A neutral Nb monovacancy (site 1 of 2) in C2NbTaTi2 in P3m1 (simulation box of 48 atoms) was studied in HSE06, where its mean density of states in a window of roughly ±0.4 eV centred on E_F equals 0.539 states/eV per atom. Within HISS, an atomically thin sheet of AgCNO in P21/m (2 ML) is found to have an average electron effective mass of 0.93 m₀. O3SnZn in Pnc2 was studied in rigid-ion Morse (force field), where its shear modulus (VRH average) equals 77.43 GPa, its Young's modulus E in the Hill approximation equals 199.5 GPa, its Poisson's ratio (Voigt–Reuss–Hill average) equals 0.288, its longitudinal wave velocity of the polycrystalline aggregate equals 6.064 km s⁻¹, its v_t (polycrystal) equals 3.307 km s⁻¹ and its Debye characteristic temperature from elastic data equals 495.5 K. Within HSE06, Mg3O8V2 in Cmce is found to have a calculated maximum gap around the Fermi energy of 5.055 eV and a calculated electronic gap between occupied and empty levels of 5.055 eV. In experiments on it, the optical gap is 3.85 eV (fundamental absorption boundary, optical absorption).